Calculated properties

formula	symmetry	case	functional	remark	result
gaseous OsF6⁻	-	quartet, anion of: osmium hexafluoride	ωB97X-D3(BJ)	-	Os-F distance (center to ligand) 1.889 Å; smallest F-Os-F angle 90 degrees; largest F-Os-F angle 180 degrees
TiI₄* dissociation into TiI₃* and I* on the Si-terminated C49-TiSi₂(021) surface (a < c < b)	-	-	rev-vdW-DF2	this method missed its lab check; the saddle has no imaginary mode on a rigid slab; the surface itself rearranges; it probably has a faster way to split	energy of the transition state relative to the gas-phase reactant -1.98 eV
conversion of adsorbed ScCl$_{3}$ and adsorbed AlI$_{2}$ into adsorbed AlClI$_{2}$ and adsorbed ScCl$_{2}$ on Al/Sc-terminated Al$_{3}$Sc(111)	-	-	harmonic transition-state theory on RPBE//rev-vdW-DF2	the barrier may be too low, as DFT didn't follow the whole path	log10 of the forward rate constant in s⁻¹ (200 °C, per site at unit coverages) 5.1; log10 of the forward rate constant in s⁻¹ (300 °C, per site at unit coverages) 6.4; log10 of the forward rate constant in s⁻¹ (400 °C, per site at unit coverages) 7.3; log10 of the backward rate constant in s⁻¹ (300 °C, per site at unit coverages) 12.0
4H-SiC	P63mc	Fe on Si's site, 4H polytype, charge -1, spin 5/2, on the hexagonal site of Si, about C3v symmetry, nucleus: C with 3 Si at 1.84 to 1.85 Å and 1 Fe at 2.01 Å, 2.01 Å from the atom with the most spin, mean of 3 alike	HSE06	-	principal ¹³C hyperfine value (smallest in size) 0.55 MHz; principal ¹³C hyperfine value (middle in size) 0.59 MHz; principal ¹³C hyperfine value (largest in size) 8.99 MHz; core-polarization part of the isotropic ¹³C hyperfine coupling -2.69 MHz